First-principles data

Formula; Space group; Method; Remark; Density of states within about 0.2 eV of the Fermi level [states/eV per atom]
KGa6; Pm-3m, no. 221; N12; doubtful; 0.368